Simulation summary

With r2SCAN, we obtain for Zn substituting for Fe in FeB (space group Cmcm) (1 in 12) a mean density of states in a window of roughly ±0.4 eV centred on E_F of 0.463 states/eV per atom, a spin polarization near the Fermi level of -44.12 %, a net magnetic moment of the simulation cell (spin only) of 20.15 μ_B and a maximum site-projected spin moment of 2.128 μ_B.

With LDA, we obtain for a Sn_{Sb} center in hexagonal PdSrSb (space group P63/mmc) (1 in 8) a mean density of states in a window of roughly ±0.4 eV centred on E_F of 0.675 states/eV per atom.

With HSE06+D3, we obtain for monoclinic ZrHf2S4Te2 (space group C2/m) an a-axis lattice constant of 14.84 Å, a lattice parameter b of 3.754 Å, a c lattice constant of 8.879 Å, a density of 5.856 g/cm3, a mean NN distance of 2.604 Å and a conventional-cell β of 107.6 °.

Calculations on cubic FeMnTi2 (space group Fm-3m) with BEEF-vdW (remark: doubtful: it includes the strain energy of another functional's geometry) yield a formation energy from the elements of -0.34 eV/atom.

Calculations on a Cd_{Pd} center in tetragonal PdCoLa2C (space group P4/mmm) (1 in 6) with PBEsol yield a mean density of states in a window of roughly ±0.4 eV centred on E_F of 0.570 states/eV per atom.

With HSE06, we obtain for a neutral Ge-on-Cu antisite (4-fold site) in La2Cu3PtGe4 (space group P-4m2) (30-atom cell) a mean density of states in a window of roughly ±0.4 eV centred on E_F of 0.280 states/eV per atom.

Calculations on the (100) face of tetragonal AgLuTe2 (space group P-421m) (6.9 Å film) with WC yield an IP of 5.45 eV.

With WC, we obtain for the (111) face of cubic GaTi3 (space group Pm-3m) (6.9 Å film) a mean density of states in a window of roughly ±0.2 eV centred on E_F of 1.928 states/eV per atom.

Calculations on YHfNi (space group P4/nmm) with HSE06 yield a theoretical bandgap energy of 0.00 eV.

With HSE06, we obtain for a Pb_{Sn} center (site 4 of 5) in orthorhombic Sn5Ge3O8 (space group Pmm2) (1 in 10) a theoretical largest energy gap near the Fermi level of 0.757 eV and a theoretical HOMO-LUMO energy gap ΔE_HL of 0.757 eV.

Calculations on a (001) film of Ta2Rh2In (about 8 Å thick (on the ordered crystal's own axes), with V for the outermost Ta) with r2SCAN yield a workfunction of 3.86 eV.

Calculations on a neutral Ti vacancy (site 1 of 2) in Ti4GeC2P (space group P-6m2) (32-atom cell) with BEEF-vdW yield a mean density of states in a window of roughly ±0.4 eV centred on E_F of 0.465 states/eV per atom.